First-principles data

Crystal; Method; Frequency of the lowest Γ-point optical mode (negative values denote imaginary frequencies) [cm^-1]
D022 TiAl3; PET-OMAD-S (machine-learned potential); 200.6